Calculations on R-3m AgScO2(0001) on P63/mmc MoTe2(0001) with r²SCAN+rVV10 yield an interfacial work of separation of 1.10 J/m^2, a shortest nearest-neighbor distance across the interface of 2.56 Å and an interfacial dipole of -0.456 eV.
With r²SCAN+rVV10, we obtain for F-43m AlSb(110) on F-43m CdSe(110) an interfacial work of separation of 1.29 J/m^2, a shortest nearest-neighbor distance across the interface of 2.44 Å and an interfacial dipole of 0.000384 eV.